Simulation summary

We ran PET-OMAD-S (machine-learned potential) on Zr$_{4}$Cu$_{3}$ [I4/mmm, tetragonal] and found that its lowest optical phonon frequency at Γ (imaginary shown as negative) is 71.31 1/cm. We ran PET-OMat-S (machine-learned potential) on Ru7RhNi2 [P3m1] and found that its lowest optical phonon frequency at Γ (imaginary shown as negative) is 47.32 1/cm.